According to GGA-PBEsol, ordered Zr0.5Ti0.5N (R-3m) (compare: mixture) has an electronic band gap from the PBE functional revised for solids (PBEsol) of 0.00 eV.